Computed values

According to LAK, orthorhombic zinc tin nitride (space group Pna2<sub>1</sub>) has a calculated bandgap energy of 0.88 eV.
At the hybrid DFT (HSE06) level, Zn<sub>3</sub>YCa<sub>2</sub> (space group P4/mmm) shows a calculated bandgap energy of 0.00 eV.
At the r2SCAN+rVV10+SOC level, a 2D sheet of MoVPtSe<sub>6</sub> (space group Cm) (1-layer) shows a calculated bandgap energy of 0.00 eV.
According to vdW-DF3-opt1, Ni<sub>4</sub>Zr<sub>3</sub>Si<sub>2</sub> (space group P-62m) has a calculated bandgap energy of 0.00 eV.
According to vdW-DF3-opt1, the (100) HgBeS<sub>2</sub> surface (space group Pmn2<sub>1</sub>) (film thickness 7.4 Å) has a calculated bandgap energy of 1.91 eV.
At the hybrid DFT (HSE06) level, the (001) surface of Au8Cu (space group I4/mmm) (3.9 Å film) shows a calculated bandgap energy of 0.00 eV.
At the hybrid DFT (HSE06) level, the (11-20) surface of ScVO3 (space group R-3) (10.3 Å film) shows a calculated bandgap energy of 1.04 eV.
According to hybrid DFT (HSE06), Nb<sub>2</sub>ScB<sub>6</sub> (space group P6/mmm) has a calculated bandgap energy of 0.00 eV.
At the r2SCAN+D3(BJ) level, zirconium disulfide (space group Cmc2<sub>1</sub>) shows a calculated bandgap energy of 1.29 eV. In experiments on ZrS2 (phase not stated), the band gap is 1.7 eV (bulk).
At the hybrid DFT (HSE06) level, W<sub>5</sub>NbTa<sub>3</sub> (space group Imm2) shows a calculated bandgap energy of 0.00 eV.
At the DFT-PBEsol level, the (101) AlNiNO surface (space group P4/nmm) (film thickness 9.4 Å) (remark: doubtful: so small a gap may close between the k-points) shows a calculated bandgap energy of 0.02 eV.
At the GW (G0W0 from PBEsol) level, SnGe2Si3N8 (space group Cc) shows a calculated bandgap energy of 4.27 eV.
According to DFT (r2SCAN), BiNi<sub>2</sub>SbP<sub>2</sub> (space group P2<sub>1</sub>) has a calculated bandgap energy of 0.00 eV.
At the hybrid DFT (HSE06) level, the (100) MgCs<sub>2</sub>Br<sub>4</sub> surface (space group I4/mmm) (film thickness 8.0 Å) shows a calculated bandgap energy of 4.27 eV.
According to HISS, the (100) surface of InAl4P5 (space group I-4) (13.1 Å film) has a calculated bandgap energy of 1.51 eV.
According to hybrid DFT (HSE06), the (100) surface of InAlAsSb (space group Pmmn) (7.5 Å film) has a calculated bandgap energy of 0.00 eV.